Mg-Co-Ga compound Mg2Co3Ga [R-3m] by DFT (PBEsol) → second-order elastic constant C13 69.85 GPa, second-order elastic constant C33 212.6 GPa, second-order elastic constant C44 61.59 GPa, largest local magnetic moment (spin contribution) 1.278 Bohr magnetons, isotropic Poisson ratio (VRH) 0.284, longitudinal sound speed in the polycrystalline material 5.864 km s⁻¹
Ba2I3Br [P-3m1] by PET-MAD-S 1.6 (machine-learned potential) → V/N 40 A^3/atom